{"formula": "fcc Cu (perfect crystal)", "case": "uniaxial tensile strain perpendicular to (11-1) at 0 K, no Poisson contraction or shear, minimal cell precluding slip, positive in tension", "xc": "RPBE", "σn at ε = 0% [GPa]": 0.0, "σn at ε = 3% [GPa]": 5.4, "σn at ε = 6% [GPa]": 9.6, "σn at ε = 9% [GPa]": 13.0, "σn at ε = 12% [GPa]": 15.6, "σn at ε = 15% [GPa]": 17.3}